DFT results

ωB97M-V//ωB97X-D3(BJ) run on gaseous SbMe2(OSiMe3), name: dimethyl(trimethylsiloxo)antimony finished: Sb 5p character of the orbital vacated on vertical ionization = 44 %, C 2p character of the orbital vacated on vertical ionization = 18 %, O 2p character of the orbital vacated on vertical ionization = 15 %, Sb 5s character of the orbital vacated on vertical ionization = 15 %, H 1s character of the orbital vacated on vertical ionization = 5 %, RMS radius of the orbital vacated by vertical ionization = 2.0 Å